Calculated properties

crystal, space group, method, density of states within about 0.2 eV of the Fermi level [states/eV per atom], mean Fermi velocity [10⁵ m/s]
Ta3Mo, "P2/m, #10", M06-SX, 0.683, 6.315